Relaxed structures from a DFT study of these cases:
- Cu on In's site with added H near the interface of amorphous HfO2 on amorphous In2O3
- Cu on In's site near the interface of amorphous HfO2 on amorphous In2O3

They can include metastable forms and reference structures, such as a clean host or a free molecule. Learned potentials proposed many of the starting structures, and made any amorphous part.

A periodic cell (CuHHf40In51O158, charge +3), relaxed in r2SCAN:
251
Lattice="11 0 0 0 11 0 0 0 26.2338" pbc="T T T"
O 10.897 9.517 0.021
Hf 5.4 5.554 0.188
Hf 7.718 8.227 0.237
O 5.85 9.531 0.231
O 9.516 7.226 0.308
O 10.933 4.591 0.406
O 1.082 0.86 0.548
In 9.819 0.249 0.619
O 3.771 6.572 0.571
O 7.723 0.902 0.724
In 1.702 5.747 0.733
O 2.693 3.73 0.976
O 2.795 9.71 1.148
In 5.723 0.401 1.366
In 0.747 2.914 1.357
In 4.359 8.376 1.476
O 3.772 1.321 1.571
O 8.653 9.428 1.699
O 6.493 7.451 1.787
O 9.908 2.003 1.861
In 10.649 8.414 1.94
In 7.933 2.863 1.971
O 5.516 4.724 1.992
O 1.407 7.336 2.181
In 2.13 0.195 2.463
O 6.083 2.102 2.614
In 4.181 3.136 2.645
O 0.96 4.814 2.87
O 8.191 4.68 3.109
O 0.169 10.266 3.104
O 5.586 10.2 3.197
O 1.344 1.996 3.272
In 7.403 9.102 3.329
In 6.423 5.983 3.386
O 4.213 7.522 3.451
In 10.104 5.417 3.594
O 9.854 7.519 3.744
In 2.332 6.491 3.823
In 10.29 1.426 3.887
O 8.247 1.919 4.022
O 3.455 4.532 4.144
In 6.321 0.938 4.515
O 2.643 10.574 4.509
O 4.317 1.989 4.602
In 1.532 3.636 4.624
O 7.013 7.554 4.618
O 10.378 3.467 4.781
In 4.184 9.06 4.891
O 7.821 10.356 4.968
In 0.755 9.62 5.056
In 8.193 3.638 5.27
O 6.318 4.973 5.307
O 2.203 8.081 5.349
O 1.22 5.619 5.543
O 10.698 0.517 5.717
O 9.117 5.537 5.659
In 8.861 7.58 5.696
In 4.72 3.695 5.77
In 3.179 0.902 6.109
O 6.692 2.4 6.148
O 5.05 10.686 6.153
O 1.832 2.603 6.425
O 10.307 8.921 6.498
In 8.972 10.631 6.641
O 4.57 7.923 6.747
In 10.683 4.927 6.914
In 5.998 6.334 6.916
In 2.565 6.725 7.011
O 4.127 5.21 7.196
O 7.423 7.935 7.26
O 4.215 2.361 7.446
In 0.331 1.632 7.539
O 9.686 3.119 7.535
O 1.897 10.923 7.614
In 5.687 9.432 7.812
In 6.046 1.448 7.856
O 1.472 5.014 8.121
O 7.439 10.837 8.102
O 9.915 6.384 8.288
O 10.164 0.096 8.415
In 2.932 3.641 8.485
O 7.087 5.357 8.606
O 1.618 7.683 8.594
In 0.401 9.329 8.556
O 4.779 0.101 9.059
In 8.174 7.249 9.116
O 1.5 2.187 9.365
In 8.74 3.592 9.37
O 6.071 8.349 9.519
In 2.712 0.398 9.588
O 6.698 2.467 9.573
In 0.554 6.092 9.638
O 9.556 8.82 9.759
In 8.734 10.916 9.987
In 6.004 4.453 10.149
O 4.034 4.071 10.18
O 10.382 4.472 10.236
H 6.48 9.521 10.424
O 1.464 9.945 10.401
O 9.364 1.887 10.643
In 5.566 1.06 10.9
Cu 5.674 7.317 10.935
O 3.791 7.225 10.97
O 6.808 10.308 10.973
In 0.378 2.854 11.107
O 7.567 7.291 11.218
O 7.78 4.333 11.311
O 3.581 1.131 11.385
O 0.57 7.144 11.438
O 1.647 4.634 11.573
In 2.221 8.488 11.636
In 9.769 8.307 11.818
O 5.635 5.794 11.881
In 3.571 5.25 11.959
O 9.156 10.334 12.025
O 6.746 1.39 12.542
In 8.364 2.698 12.458
O 0.943 1.556 12.768
In 0.195 5.504 12.891
In 7.588 5.848 12.858
O 10.247 3.674 12.951
In 3.004 2.195 13.101
O 4.487 3.616 13.141
In 7.372 10.501 13.221
O 9.433 6.816 13.281
O 0.321 8.997 13.305
O 3.265 8.886 13.412
In 10.515 10.912 13.469
O 6.206 8.787 13.834
O 9.275 1.552 14.03
O 3.687 6.058 14.022
O 1.647 3.857 14.227
O 7.321 3.713 14.253
O 3.699 0.871 14.542
O 6.296 6.213 14.541
Hf 0.16 2.61 14.625
O 8.978 9.493 14.621
Hf 4.453 7.87 14.676
In 2.313 10.287 14.7
Hf 5.371 4.233 14.849
O 0.663 6.329 14.778
O 6.995 0.389 15.144
Hf 10.487 8.026 15.138
O 0.627 0.51 15.183
O 6.465 8.641 15.307
Hf 2.35 5.423 15.514
Hf 8.004 2.212 15.632
O 9.737 3.581 15.707
O 1.255 8.801 15.74
O 3.606 3.823 15.926
O 3.929 9.616 16.035
O 9.095 6.418 16.116
Hf 4.96 0.587 16.178
O 5.926 2.575 16.183
O 3.429 7.086 16.308
Hf 7.15 6.767 16.406
Hf 8.15 10.066 16.484
O 9.245 0.796 16.608
O 0.962 2.471 16.608
O 5.739 5.281 16.717
O 9.902 8.955 16.939
Hf 9.402 4.718 17.307
Hf 0.189 0.813 17.434
O 1.799 5.024 17.401
Hf 2.411 8.517 17.392
O 8.069 3.191 17.508
O 7.239 8.41 17.47
O 6.33 10.839 17.468
O 3.626 1.075 17.558
Hf 2.629 3.09 17.673
O 1.394 10.279 18.011
Hf 6.294 3.957 18.054
O 0.844 7.428 18.119
O 7.674 5.63 18.225
O 4.474 3.325 18.558
O 10.647 4.462 18.78
O 8.566 10.18 18.78
O 10.113 1.547 19.029
O 1.543 1.65 18.953
Hf 10.247 8.619 18.974
Hf 6.57 9.684 19.094
O 3.28 9.019 19.198
Hf 2.96 0.123 19.419
Hf 1.299 5.798 19.37
O 5.863 7.876 19.53
O 2.183 3.864 19.631
O 3.232 6.244 19.616
O 9.042 7.308 19.798
O 5.004 10.773 19.875
Hf 0.26 2.928 20.136
O 6.158 4.497 20.079
Hf 7.167 6.432 20.252
Hf 8.97 0.551 20.404
O 10.566 9.994 20.383
Hf 4.135 3.649 20.527
O 7.241 1.799 20.556
O 0.485 7.516 20.597
Hf 4.07 7.637 20.616
O 3.674 1.688 20.805
O 7.226 10.237 21.017
O 0.347 4.946 21.155
O 2.014 10.694 21.223
O 9.608 2.479 21.317
O 8.494 5.146 21.255
Hf 5.672 0.775 21.534
O 5.51 6.612 21.619
Hf 7.515 3.48 21.803
Hf 0.902 9.114 21.844
Hf 9.919 6.561 21.854
O 1.117 2.466 21.973
O 3.237 4.712 21.958
O 7.851 7.577 21.979
O 5.422 2.853 22.12
O 2.784 7.999 22.126
O 9.293 0.146 22.369
O 10.031 8.541 22.678
O 4.292 10.906 22.708
Hf 2.522 1.067 22.809
Hf 8.055 9.564 22.879
Hf 1.343 4.453 23.005
O 6.537 4.756 23.214
O 0.579 6.442 23.226
Hf 10.261 1.764 23.265
O 6.798 0.304 23.48
O 8.251 2.759 23.483
Hf 6.633 6.759 23.461
Hf 4.485 4.397 23.576
O 6.193 8.797 23.635
O 0.834 0.533 23.74
O 3.026 2.822 23.792
O 9.103 6.299 23.899
O 1.186 8.989 23.902
O 10.782 3.643 23.981
Hf 2.667 7.292 24.123
O 4.695 6.375 24.176
O 2.548 5.23 24.439
Hf 5.056 10.293 24.525
Hf 10.467 7.876 24.736
O 3.153 0.433 24.841
O 8.588 9.046 24.809
O 9.386 1.107 25
O 3.556 8.918 24.96
Hf 7.452 1.762 25.07
In 9.396 4.706 25.265
O 5.496 1.141 25.541
O 4.965 3.866 25.484
O 6.914 6.579 25.546
O 1.254 7.301 25.64
Hf 1.81 10.117 25.591
In 3.535 2.257 25.854
O 7.87 3.558 26.136

A periodic cell (CuHHf40In51O158, charge +3), relaxed in r2SCAN:
251
Lattice="11 0 0 0 11 0 0 0 26.2338" pbc="T T T"
O 10.867 9.489 0.009
Hf 7.72 8.095 0.239
Hf 5.751 5.349 0.331
O 9.548 7.147 0.286
O 5.794 9.385 0.339
O 10.97 4.567 0.459
In 1.864 5.616 0.491
O 4.007 6.285 0.473
O 1.036 0.845 0.571
In 9.797 0.217 0.657
O 7.705 0.883 0.758
O 2.714 3.634 1.005
O 2.717 9.714 1.09
In 4.089 8.195 1.209
In 5.718 0.276 1.436
In 0.749 2.881 1.401
O 3.792 1.254 1.625
O 6.695 6.964 1.587
O 8.672 9.358 1.672
In 10.823 8.299 1.845
O 9.895 1.974 1.93
O 1.673 7.236 1.985
In 7.906 2.833 2.053
O 5.642 4.512 2.137
In 2.118 0.172 2.45
O 6.117 1.946 2.686
In 4.225 3.037 2.728
O 1.038 4.775 2.935
O 0.262 10.145 3.073
O 8.24 4.648 3.19
O 1.366 1.965 3.312
O 4.355 7.452 3.26
In 6.413 6.002 3.427
In 7.565 9.249 3.375
O 5.68 10.198 3.375
In 10.164 5.348 3.572
In 2.423 6.406 3.727
O 10.146 7.461 3.713
In 10.314 1.467 3.972
O 8.283 1.966 4.118
O 3.543 4.529 4.197
O 7.232 7.595 4.489
O 2.771 10.582 4.532
In 6.392 0.989 4.641
O 4.389 2.041 4.699
In 1.618 3.61 4.665
In 4.284 9.033 4.688
O 10.456 3.468 4.869
In 0.881 9.593 5.015
O 7.962 10.424 5.042
O 2.326 8.021 5.205
In 8.241 3.72 5.322
O 6.373 5.101 5.375
O 1.368 5.599 5.601
In 9.053 7.599 5.592
O 10.816 0.49 5.729
O 9.237 5.568 5.687
In 4.816 3.767 5.869
In 3.291 0.902 6.175
O 6.761 2.522 6.239
O 5.254 10.905 6.331
O 1.927 2.592 6.462
O 4.721 8.052 6.517
O 10.496 8.904 6.501
In 9.102 10.571 6.714
In 10.816 4.954 6.931
In 2.698 6.729 6.941
In 6.114 6.496 6.967
O 7.664 8.097 7.148
O 4.3 5.305 7.355
O 4.291 2.419 7.503
In 0.424 1.672 7.561
O 9.85 3.202 7.657
O 2.051 10.911 7.689
In 5.839 9.489 7.772
In 6.136 1.507 7.945
O 1.62 5.018 8.181
O 10.153 6.476 8.286
O 7.56 10.874 8.253
O 10.29 0.143 8.397
O 7.384 5.422 8.521
In 0.545 9.328 8.538
In 2.996 3.594 8.587
O 1.901 7.729 8.606
In 8.359 7.335 8.991
O 5.881 7.763 8.968
O 4.947 0.265 9.294
O 1.555 2.188 9.424
In 8.771 3.776 9.398
O 6.78 2.772 9.503
In 2.812 0.332 9.69
In 0.738 6.126 9.669
H 3.452 8.195 9.673
O 9.667 8.924 9.659
In 8.89 0.106 9.962
In 6.017 4.852 9.974
O 4.263 3.76 10.284
O 10.39 4.655 10.409
O 1.32 10.069 10.433
O 3.813 8.588 10.497
O 9.403 2.045 10.644
Cu 5.677 8.263 10.69
In 5.306 1.816 10.932
O 7.528 7.747 10.998
In 0.387 2.888 11.117
O 7.644 4.57 11.391
O 0.595 7.252 11.406
O 3.46 1.152 11.525
O 1.74 4.753 11.509
O 5.332 6.152 11.491
In 9.717 8.374 11.703
In 2.044 8.749 11.839
O 8.921 10.335 11.925
O 6.896 1.213 12.053
In 3.683 5.059 12.085
O 5.602 9.313 12.164
In 8.258 2.844 12.461
In 7.268 6.312 12.619
In 0.025 5.554 12.719
O 0.807 1.528 12.764
O 10.215 3.682 12.952
O 4.539 3.422 13.129
O 9.314 6.902 13.136
O 0.214 9.086 13.237
In 7.221 10.497 13.232
In 2.871 2.148 13.258
O 6.034 8.596 13.358
In 10.342 10.948 13.419
O 3.16 8.837 13.551
O 9.139 1.555 13.984
O 3.849 5.915 14.11
O 7.128 3.409 14.24
O 1.632 3.748 14.188
O 6.467 6.049 14.514
O 3.591 0.822 14.646
Hf 0.052 2.595 14.615
O 0.616 6.299 14.61
O 8.789 9.427 14.557
Hf 4.465 7.913 14.843
In 2.183 10.263 14.821
Hf 5.347 4.227 14.87
O 6.814 0.335 15.107
Hf 10.383 7.981 15.08
O 0.475 0.479 15.157
Hf 2.281 5.394 15.467
Hf 7.896 2.16 15.672
O 9.617 3.559 15.676
O 1.162 8.671 15.689
O 6.191 8.384 15.795
O 3.539 3.8 15.927
O 9.131 6.454 16.137
O 3.801 9.594 16.107
Hf 4.867 0.544 16.242
O 5.852 2.516 16.318
O 3.275 7.042 16.306
Hf 7.126 6.775 16.472
Hf 8.046 9.991 16.462
O 9.111 0.741 16.571
O 0.856 2.417 16.599
O 5.705 5.271 16.71
O 9.951 9.168 16.816
Hf 9.356 4.691 17.297
O 1.635 4.989 17.322
Hf 0.071 0.75 17.415
Hf 2.234 8.437 17.414
O 8.02 3.17 17.523
O 6.234 10.65 17.453
O 3.599 1.103 17.634
Hf 2.525 3.086 17.671
O 7.769 8.3 17.743
O 1.433 10.324 17.854
Hf 6.223 3.92 18.052
O 0.606 7.415 18.107
O 7.638 5.573 18.245
O 4.365 3.389 18.559
O 10.556 4.407 18.798
Hf 9.901 8.568 18.82
O 8.477 10.307 18.787
O 1.459 1.624 18.948
O 10.039 1.524 19.038
Hf 6.551 9.623 19.129
O 3.137 9.018 19.179
O 5.798 7.798 19.345
Hf 2.884 0.102 19.395
Hf 1.152 5.781 19.371
O 3.078 6.285 19.476
O 2.096 3.86 19.627
O 9.012 7.176 19.9
O 4.943 10.675 19.902
Hf 0.195 2.885 20.148
O 6.104 4.42 20.092
Hf 7.115 6.361 20.229
O 10.481 9.864 20.239
Hf 8.918 0.542 20.431
Hf 4.07 3.603 20.538
Hf 3.987 7.626 20.483
O 7.183 1.753 20.594
O 0.458 7.378 20.617
O 3.636 1.643 20.79
O 7.181 10.193 21.051
O 0.253 4.859 21.185
O 1.896 10.712 21.214
O 8.411 5.085 21.275
O 9.553 2.433 21.358
Hf 5.611 0.724 21.54
O 5.442 6.619 21.468
Hf 0.819 9.05 21.719
Hf 7.43 3.446 21.844
Hf 9.879 6.48 21.847
O 1.065 2.419 21.993
O 3.176 4.684 21.96
O 7.774 7.534 22.006
O 2.754 8.043 22.012
O 5.351 2.799 22.15
O 9.316 0.075 22.383
O 9.993 8.473 22.629
O 4.242 10.873 22.737
Hf 2.461 1.03 22.822
Hf 8.043 9.509 22.897
Hf 1.309 4.396 23.014
O 6.425 4.765 23.174
O 0.68 6.429 23.163
Hf 10.211 1.742 23.304
Hf 6.41 6.793 23.363
O 6.772 0.307 23.527
O 8.198 2.774 23.546
Hf 4.417 4.367 23.617
O 6.14 8.824 23.634
O 2.971 2.792 23.804
O 1.141 9.01 23.81
O 0.807 0.564 23.857
O 9.271 6.223 23.908
O 4.496 6.421 23.889
O 10.763 3.605 24.029
Hf 2.588 7.281 23.976
O 2.483 5.184 24.513
Hf 5.01 10.271 24.547
Hf 10.463 7.833 24.685
O 8.582 8.971 24.797
O 3.142 0.417 24.857
O 9.329 1.104 25.043
O 3.498 8.867 24.966
Hf 7.396 1.74 25.105
In 9.409 4.698 25.335
O 6.892 6.554 25.356
O 5.013 3.799 25.478
Hf 1.731 10.123 25.514
O 5.478 1.049 25.622
O 1.262 7.311 25.596
In 3.556 2.211 25.886
O 7.765 3.657 26.23

A periodic cell (CuHHf40In51O158, charge +3), relaxed in r2SCAN:
251
Lattice="11 0 0 0 11 0 0 0 26.2338" pbc="T T T"
O 10.887 9.492 0.03
Hf 7.718 8.161 0.217
Hf 5.563 5.491 0.311
O 9.522 7.163 0.278
O 5.848 9.483 0.266
O 10.994 4.563 0.422
In 1.827 5.666 0.529
In 9.83 0.236 0.611
O 1.085 0.816 0.576
O 3.882 6.467 0.561
O 7.742 0.883 0.735
O 2.726 3.67 0.998
O 2.766 9.615 1.172
In 5.756 0.349 1.397
In 0.772 2.878 1.377
In 4.373 8.302 1.443
O 3.796 1.258 1.598
O 6.496 7.227 1.675
O 8.657 9.349 1.694
O 9.919 1.975 1.883
In 10.691 8.348 1.91
In 7.945 2.853 2.026
O 5.584 4.607 2.086
O 1.446 7.178 2.098
In 2.148 0.147 2.475
O 6.119 2.019 2.656
In 4.206 3.059 2.696
O 1.014 4.803 2.914
O 8.263 4.694 3.052
O 0.217 10.188 3.091
O 5.638 10.161 3.245
O 1.385 1.973 3.277
In 6.518 5.918 3.427
O 4.248 7.514 3.432
In 7.478 9.136 3.359
In 10.14 5.366 3.62
In 2.396 6.443 3.812
O 9.993 7.482 3.757
In 10.311 1.407 3.899
O 8.274 1.954 4.092
O 3.503 4.493 4.173
O 2.691 10.549 4.524
In 6.355 0.923 4.574
O 7.125 7.538 4.556
O 4.357 1.965 4.654
O 10.442 3.43 4.748
In 1.582 3.605 4.66
In 4.25 9.04 4.905
O 7.883 10.375 4.993
In 0.803 9.589 5.057
O 2.254 8.041 5.328
O 6.412 4.949 5.368
In 8.301 3.567 5.473
O 1.283 5.587 5.57
O 10.724 0.475 5.698
O 9.206 5.504 5.677
In 8.947 7.544 5.68
In 4.791 3.674 5.814
In 3.22 0.855 6.151
O 6.71 2.358 6.222
O 5.111 10.658 6.218
O 1.859 2.565 6.439
O 10.372 8.896 6.505
O 4.631 7.898 6.736
In 8.999 10.579 6.687
In 10.749 4.948 6.994
In 6.054 6.311 6.997
In 2.626 6.697 7.007
O 4.199 5.184 7.222
O 7.52 7.896 7.222
O 9.63 3.121 7.425
In 0.336 1.615 7.512
O 4.219 2.326 7.486
O 1.902 10.889 7.617
In 6.03 1.383 7.903
In 5.727 9.338 7.951
O 1.541 5.011 8.144
O 7.441 10.78 8.194
O 10.099 6.49 8.287
O 10.17 0.122 8.387
In 2.957 3.605 8.529
O 7.269 5.223 8.559
In 0.418 9.259 8.556
O 1.779 7.67 8.653
In 8.279 7.193 9.074
O 4.725 10.991 9.054
In 8.636 3.506 9.318
O 1.473 2.192 9.353
O 6.012 7.808 9.358
In 2.647 0.388 9.608
O 6.622 2.468 9.597
In 0.658 6.026 9.734
O 9.586 8.877 9.676
O 10.342 4.391 10.045
H 3.064 7.506 10.039
In 8.757 10.873 9.985
In 5.995 4.609 10.12
O 4.016 4.28 10.159
O 1.326 10.011 10.403
O 9.306 1.863 10.634
In 5.532 0.817 10.876
O 3.313 7.465 10.987
In 0.319 2.867 11.095
O 6.47 9.859 11.052
O 7.945 7.329 11.167
Cu 5.944 8.08 11.184
O 3.574 1.237 11.319
O 7.669 4.345 11.387
O 1.611 4.741 11.493
O 5.626 6.217 11.549
O 0.422 7.152 11.459
In 9.688 8.299 11.799
In 3.596 5.461 11.904
In 1.877 8.695 11.895
O 8.995 10.296 12.018
O 6.782 1.149 12.418
In 8.26 2.646 12.442
In 7.503 5.998 12.744
O 0.95 1.603 12.765
O 10.195 3.685 12.882
In 0.159 5.518 12.929
In 3.011 2.319 13.038
O 4.468 3.799 13.098
O 5.961 8.396 13.053
In 7.14 10.197 13.2
O 0.213 9.043 13.283
O 9.413 6.819 13.394
O 3.197 9.199 13.415
In 10.307 10.892 13.531
O 3.58 6.308 13.882
O 9.256 1.589 14.027
O 7.219 3.388 14.23
O 1.606 3.945 14.169
O 6.42 5.952 14.5
O 3.684 1.051 14.568
Hf 0.134 2.65 14.575
Hf 4.445 8.066 14.572
O 8.845 9.409 14.599
O 0.65 6.355 14.815
In 2.248 10.482 14.756
Hf 5.428 4.133 14.854
O 6.907 0.298 15.103
Hf 10.403 7.97 15.145
O 0.508 0.554 15.171
Hf 2.401 5.5 15.462
O 6.25 8.432 15.52
Hf 7.978 2.132 15.667
O 9.685 3.572 15.689
O 1.186 8.858 15.682
O 3.588 3.86 15.876
O 3.851 9.728 16.015
O 9.044 6.432 16.142
Hf 4.926 0.601 16.187
O 3.42 7.168 16.242
O 5.911 2.526 16.286
Hf 7.054 6.77 16.387
Hf 8.062 10 16.466
O 9.19 0.715 16.603
O 0.954 2.498 16.566
O 5.712 5.241 16.708
O 9.875 8.967 16.915
Hf 9.359 4.723 17.287
Hf 2.353 8.553 17.312
Hf 0.142 0.86 17.421
O 1.816 5.08 17.361
O 8.058 3.178 17.518
O 6.291 10.77 17.47
O 3.613 1.112 17.586
Hf 2.6 3.147 17.644
O 7.441 8.36 17.608
O 1.362 10.342 17.952
Hf 6.279 3.941 18.071
O 0.8 7.465 18.083
O 7.633 5.611 18.25
O 4.428 3.38 18.559
O 10.636 4.488 18.747
O 8.558 10.221 18.811
O 1.507 1.696 18.938
O 10.072 1.589 19.022
Hf 10.192 8.635 18.955
O 3.214 9.054 19.137
Hf 6.578 9.686 19.122
Hf 1.265 5.835 19.331
Hf 2.93 0.156 19.39
O 5.826 7.878 19.45
O 2.149 3.905 19.622
O 3.196 6.262 19.604
O 9.037 7.301 19.827
O 4.971 10.743 19.903
Hf 0.236 2.964 20.127
O 6.129 4.489 20.102
Hf 7.149 6.431 20.219
Hf 8.957 0.58 20.414
O 10.56 10.012 20.357
Hf 4.097 3.679 20.528
Hf 4.032 7.696 20.532
O 7.217 1.814 20.566
O 0.468 7.533 20.564
O 3.669 1.71 20.785
O 7.208 10.259 21.043
O 0.307 4.965 21.152
O 1.988 10.743 21.219
O 9.593 2.499 21.326
O 8.461 5.16 21.253
Hf 5.641 0.792 21.532
O 5.483 6.664 21.535
Hf 7.477 3.502 21.814
Hf 9.906 6.569 21.834
Hf 0.884 9.139 21.802
O 1.108 2.502 21.974
O 3.209 4.729 21.989
O 7.825 7.591 21.988
O 5.39 2.862 22.141
O 2.78 8.076 22.063
O 9.294 0.16 22.379
O 10.022 8.55 22.657
O 4.277 10.944 22.735
Hf 2.494 1.087 22.819
Hf 8.052 9.579 22.889
Hf 1.327 4.471 23
O 6.489 4.792 23.189
O 0.667 6.499 23.169
Hf 10.245 1.801 23.271
Hf 6.51 6.809 23.391
O 6.795 0.326 23.516
O 8.221 2.786 23.5
Hf 4.466 4.397 23.607
O 6.174 8.838 23.635
O 0.819 0.59 23.767
O 3.023 2.825 23.821
O 9.23 6.291 23.891
O 1.173 9.04 23.868
O 10.77 3.676 23.993
O 4.587 6.429 24.006
Hf 2.647 7.316 24.029
O 2.496 5.236 24.51
Hf 5.044 10.314 24.534
Hf 10.475 7.883 24.7
O 8.592 9.032 24.812
O 3.142 0.424 24.878
O 3.546 8.912 24.943
O 9.384 1.143 25.016
Hf 7.45 1.779 25.089
In 9.412 4.746 25.322
O 6.904 6.567 25.439
O 4.991 3.886 25.506
O 5.501 1.133 25.585
O 1.279 7.351 25.618
Hf 1.812 10.08 25.597
In 3.572 2.238 25.875
O 7.854 3.6 26.182

A periodic cell (CuHHf40In51O158, charge +3), relaxed in r2SCAN:
251
Lattice="11 0 0 0 11 0 0 0 26.2338" pbc="T T T"
O 10.914 9.501 0.055
O 9.544 7.161 0.246
Hf 7.743 8.23 0.217
O 5.897 9.505 0.228
Hf 5.525 5.515 0.283
O 0.055 4.594 0.429
In 9.853 0.251 0.584
O 1.129 0.816 0.588
In 1.868 5.723 0.552
O 3.91 6.55 0.649
O 7.768 0.911 0.727
O 2.762 3.707 1.01
O 2.828 9.605 1.2
In 5.793 0.363 1.381
In 0.813 2.895 1.389
O 3.831 1.283 1.603
In 4.486 8.371 1.589
O 8.694 9.362 1.704
O 6.578 7.369 1.807
O 9.959 1.978 1.863
In 7.987 2.864 2.009
In 10.688 8.37 1.96
O 5.62 4.634 2.052
O 1.415 7.151 2.179
In 2.191 0.146 2.487
O 6.156 2.027 2.657
In 4.237 3.097 2.7
O 1.033 4.798 2.943
O 8.35 4.76 2.861
O 5.645 10.083 3.136
O 0.268 10.171 3.135
O 1.421 1.972 3.276
In 6.631 5.87 3.401
In 7.464 9.001 3.355
O 4.27 7.537 3.539
In 10.158 5.338 3.647
O 9.885 7.448 3.74
In 10.337 1.37 3.866
In 2.441 6.458 3.884
O 8.312 2.002 4.079
O 3.53 4.526 4.188
In 6.377 0.902 4.528
O 2.732 10.54 4.512
O 4.351 2.023 4.619
O 10.484 3.393 4.719
In 1.631 3.596 4.676
O 7.1 7.454 4.698
O 7.94 10.366 4.858
In 4.296 9.056 5.019
In 0.886 9.632 5.139
O 6.508 4.817 5.284
O 2.31 8.043 5.433
In 8.373 3.477 5.603
O 1.322 5.568 5.614
O 10.72 0.468 5.681
O 9.273 5.435 5.723
In 9.012 7.478 5.725
In 4.856 3.632 5.853
In 3.242 0.88 6.111
O 5.142 10.779 6.052
O 6.751 2.27 6.237
O 1.877 2.55 6.454
O 10.399 8.87 6.491
In 9.001 10.525 6.609
In 6.149 6.315 6.76
O 4.741 7.951 6.851
In 10.841 4.874 7.063
In 2.705 6.672 7.08
O 4.336 5.212 7.181
O 7.607 7.714 7.344
O 9.677 3.053 7.42
In 0.351 1.543 7.514
O 4.291 2.282 7.527
O 1.868 10.84 7.502
In 6.022 1.075 7.761
O 7.43 10.461 8.015
O 1.679 4.966 8.183
O 10.336 6.561 8.226
In 5.849 9.039 8.349
O 10.122 0.072 8.361
O 7.404 5.004 8.444
In 3.03 3.508 8.619
In 0.321 9.1 8.573
O 1.871 7.653 8.729
O 4.638 10.777 8.909
In 8.486 6.933 9.071
In 8.584 3.33 9.339
O 1.51 2.123 9.359
In 2.61 0.246 9.498
O 7.01 1.669 9.541
O 5.913 7.244 9.511
O 9.508 8.83 9.69
In 0.773 5.967 9.784
O 10.356 4.341 9.878
In 8.645 10.869 9.906
In 6.008 5.08 9.995
O 4.155 4.275 10.168
H 3.078 7.402 10.158
O 1.266 9.947 10.365
O 6.423 9.536 10.528
O 9.415 1.783 10.733
In 5.56 0.5 10.751
In 0.29 2.892 11.083
O 8.175 6.881 11.104
O 3.272 7.361 11.12
O 3.62 1.011 11.197
O 7.521 4.106 11.209
Cu 5.917 7.904 11.24
O 1.627 4.726 11.484
O 0.373 7.129 11.465
O 5.675 6.148 11.829
In 9.591 8.245 11.791
In 1.8 8.672 11.893
In 3.623 5.362 11.97
O 8.814 10.223 12.016
O 6.602 0.954 12.433
In 8.095 2.455 12.35
O 1.043 1.758 12.764
O 10.095 3.772 12.831
In 7.72 5.663 12.754
In 3.138 2.106 12.871
In 0.177 5.553 12.981
O 5.798 8.571 12.971
O 4.388 3.699 13.109
O 0.13 9.082 13.265
In 7.091 10.153 13.366
O 9.425 6.844 13.486
O 3.06 9.134 13.47
In 10.176 10.876 13.535
O 9.207 1.628 13.973
O 7.136 3.398 14.097
O 3.861 6.135 14.068
O 1.419 4.166 14.26
O 3.681 1.012 14.545
Hf 0.097 2.715 14.52
O 6.686 5.902 14.535
Hf 4.398 8.093 14.601
O 8.782 9.457 14.668
Hf 5.354 4.263 14.809
O 0.779 6.592 14.754
In 2.189 10.518 14.765
O 0.449 0.61 15.109
O 6.891 0.379 15.165
Hf 10.368 8.001 15.161
Hf 2.384 5.552 15.519
O 6.171 8.431 15.502
Hf 7.933 2.247 15.62
O 9.628 3.641 15.655
O 1.1 8.976 15.744
O 3.54 3.885 15.887
O 3.813 9.796 16.042
Hf 4.899 0.663 16.195
O 5.871 2.647 16.229
O 9.129 6.514 16.222
O 3.324 7.273 16.248
Hf 7.078 6.833 16.363
O 0.921 2.543 16.539
Hf 8.068 10.133 16.543
O 9.17 0.845 16.593
O 5.635 5.386 16.685
O 9.886 9.094 16.948
Hf 9.347 4.767 17.297
Hf 0.116 0.927 17.41
O 1.779 5.13 17.392
Hf 2.32 8.643 17.351
O 7.995 3.257 17.488
O 6.246 10.822 17.495
O 3.602 1.186 17.596
Hf 2.568 3.189 17.646
O 7.466 8.438 17.599
Hf 6.219 4.051 18.02
O 1.367 10.432 17.964
O 0.781 7.53 18.117
O 7.608 5.677 18.223
O 4.395 3.456 18.552
O 10.613 4.537 18.769
O 8.529 10.313 18.808
O 1.488 1.76 18.934
O 10.061 1.647 19.022
Hf 10.171 8.68 18.97
Hf 6.558 9.728 19.137
O 3.193 9.106 19.17
Hf 2.917 0.218 19.405
Hf 1.249 5.889 19.361
O 5.816 7.912 19.442
O 2.131 3.959 19.641
O 3.187 6.306 19.627
O 9.021 7.343 19.831
O 4.956 10.782 19.919
Hf 0.227 3.018 20.138
O 6.11 4.549 20.08
Hf 7.137 6.474 20.223
Hf 8.942 0.641 20.418
O 10.543 10.056 20.361
Hf 4.081 3.736 20.527
Hf 4.031 7.739 20.549
O 7.205 1.853 20.572
O 0.456 7.578 20.596
O 3.659 1.765 20.782
O 7.201 10.295 21.047
O 0.3 5.019 21.177
O 1.975 10.796 21.222
O 9.582 2.555 21.323
O 8.448 5.205 21.251
Hf 5.631 0.836 21.541
O 5.489 6.722 21.565
Hf 7.469 3.542 21.807
Hf 0.877 9.193 21.818
Hf 9.887 6.616 21.852
O 1.098 2.562 21.99
O 3.2 4.778 22.007
O 7.829 7.637 21.987
O 5.378 2.914 22.136
O 2.769 8.105 22.074
O 9.287 0.211 22.375
O 10.024 8.6 22.671
O 4.269 10.983 22.739
Hf 2.482 1.125 22.837
Hf 8.055 9.624 22.891
Hf 1.31 4.515 23.028
O 6.495 4.821 23.2
O 0.626 6.529 23.23
Hf 10.237 1.857 23.268
Hf 6.56 6.829 23.423
O 6.789 0.353 23.506
O 8.202 2.793 23.474
Hf 4.467 4.427 23.604
O 6.199 8.858 23.648
O 0.798 0.632 23.74
O 3.019 2.858 23.84
O 9.163 6.347 23.889
O 1.188 9.078 23.878
O 10.742 3.735 24.012
Hf 2.672 7.353 24.037
O 4.624 6.443 24.067
O 2.504 5.28 24.527
Hf 5.06 10.339 24.531
Hf 10.496 7.923 24.707
O 8.624 9.094 24.825
O 3.134 0.434 24.888
O 3.577 8.935 24.924
O 9.39 1.177 25.007
Hf 7.461 1.821 25.087
In 9.426 4.85 25.387
O 4.989 3.904 25.502
O 6.902 6.612 25.506
O 5.512 1.161 25.581
O 1.332 7.425 25.646
Hf 1.858 10.051 25.649
In 3.576 2.245 25.885
O 7.886 3.621 26.16
